Calculated properties

Ga4AlP3As2 (Cm) was studied in GFN1-xTB (tight binding) (remark: without LO-TO splitting), where its highest-frequency Γ mode without LO–TO splitting equals 384 cm⁻¹.